Rb2LiIrBr6 [P-3m1, trigonal], biaxially strained by +2.4% in the (11-20) plane by HSE06 -> calculated band gap 3.2 eV
ZrSSe [P3m1, trigonal] by PBE0 -> calculated band gap 2.0 eV; vs measured: ZrSSe (P-3m1): band gap 1.46 eV (single crystal, n-type, approximate)
zinc-blende gallium monoarsenide by B1WC -> calculated band gap 1.4 eV; vs measured: band gap 1.4 eV (zincblende)
ordered Mg0.5Cd0.5S [R3m, rhombohedral] by mBEEF -> calculated band gap 2.8 eV
YCu2Sn [I4/mmm, tetragonal], same cell size and shape as YRh2Sn by HSE06 -> calculated band gap 0.0 eV
In2Ga2AlAs5 [I-4m2, tetragonal], under biaxial strain of +1.6% in the (001) plane, other dimensions fixed by WC (remark: doubtful: the gap is so narrow that the bands may be crossed or inverted) -> calculated band gap 0.1 eV
gallium orthoniobate [C2/m, monoclinic], under biaxial strain of +4.5% in the (010) plane, other dimensions fixed by DD-r2SCANH+SOC -> calculated band gap 6.2 eV
Y2ZrP3 [I4/mmm, tetragonal], under biaxial strain of +1% in the (001) plane, other dimensions fixed by rev-vdW-DF2 -> calculated band gap 0.0 eV
iron orthotantalate [F222, orthorhombic] by PBEsol -> calculated band gap 1.0 eV
Li6S2Se [I4/mmm], -0.75% biaxial strain in the (001) plane by PBEsol -> calculated band gap 2.9 eV
LiCrO2 [Cmcm] by DD-r2SCANH -> calculated band gap 5.1 eV
NbVN [P4/nmm, tetragonal] by HSE06 -> calculated band gap 0.0 eV
silicon(IV) oxide [I-4, tetragonal] by PBEsol -> calculated band gap 5.8 eV; vs measured: SiO2 (amorphous, fused silica): band gap 9.0 eV (298 K)
europium oxide chloride [R-3m, rhombohedral] by HSE06 (remark: doubtful) -> calculated band gap 3.2 eV
YCuNiP2 [I-4m2] by r2SCAN -> calculated band gap 0.0 eV
SrCa2N2 [P-3m1] by PBEsol -> calculated band gap 1.6 eV